Simulation summary

With rev-vdW-DF2, we obtain for CHF₃ adsorption on the pristine TiN(111) slab with Ti termination (molecularly adsorbed at 1.08 per nm²) a shortest bond from adsorbate F to surface Ti of 2.44 Å.